First-principles data

crystal  case  theory  remark  shortest bond length O-Zr [Å]  longest bond length O-Zr [Å]  bond length O-W (to the adsorbate) [Å]
clean m-ZrO2(-111)  surface O atom (bonded to 3 Zr, and to W of the adsorbate; 0.3 Å below the adsorbate-free surface's top heavy atom) beside intact adsorbed WF6, θ = 0.75 nm⁻²  r2SCAN+rVV10  at best metastable, as a reacted form is lower  2.30  2.56  1.86